DFT results

Calculations on a (010)-oriented surface of Fe2HfSi2 (Pbcm) (film 3.5 angstroms in thickness) with r²SCAN (remark: doubtful: it includes the strain energy of another functional's geometry) yield a surface energy per unit area of 2.42 J/m^2.